Compound, Symmetry, Theory, Remark, Result
CuMg2GaTe4, "I-42m, no. 121", DFT (r2SCAN), doubtful, CBM effective mass 0.25 m₀
Sn3Si3N8, C2, DFT-LDA, -, calculated band-gap energy 1.5 eV